Simulation summary

With PBE0, we obtain for rhombohedral Li2BeF4 (space group #148) a calculated bandgap of 10.8 eV. With DD-RSH-CAM with spin-orbit coupling, we obtain for orthorhombic Ba3GeS5 (space group #62) (lattice parameters and atomic positions from r2SCAN+rVV10) a calculated bandgap of 3.9 eV. Experimentally, it has a band gap of 3.0 eV (orthorhombic, single crystal).